DFT results

crystal & space group & method & cell volume per atom [Å³ per atom] \\
\hline
NbVW2O10 & C2 & PBEsol & 12 \\
triclinic Se3S & No. 1 & rev-vdW-DF2 & 27 \\
tetragonal KHg4As3 & No. 123 & r²SCAN & 26 \\
orthorhombic AuCu5 & No. 65 & PBEsol & 12 \\